Computed values

TiN(100) (bare) vs. a-Si₃N₄ (NH₂: 4.3 nm⁻², NH: 4.3 nm⁻²), initial uptake of tricarbonyl(2,3-dimethylbutadiene)ruthenium after the inhibitor trimethoxy(propyl)silane (100 Pa; a layer with a one-molecule gap in each cell wherever it stays), precursor at 10 Pa by transition-state theory on optB88-vdW//r2SCAN+rVV10 (no better than guessing on published processes) (remark: r2SCAN+rVV10 missed its lab check on sticking probabilities; first steps on ideal surfaces, not a film's selectivity; one patch of a glass that a learned potential made; the slab has a lower form; this approach missed its lab check on selectivity) → log₁₀(r(TiN(100))/r(Si₃N₄)), T = 250 °C 12.3, log₁₀(r(TiN(100))/r(Si₃N₄)), T = 350 °C 10.6